Cu₃NiPt (Imm2), (010) facet, 5.3-Å-thick slab by DFT (PBEsol) -> density of states within about 0.2 eV of the Fermi level 1.007 states/eV per atom, spin polarisation near the Fermi level -38.15 %, largest spin moment on one atom 0.537 μB
Pd₈SbTe₂ (C2/m), (100) facet, 21.4-Å-thick slab by DFT (PBEsol) -> surface energy 0.69 J/m²